Simulation summary

compound & symmetry & system & theory & surface energy [J/m²] \\
\hline
Fe$_{9}$Si & P4/mmm & (0 0 1) slab & DFT-r2SCAN & 2.19 \\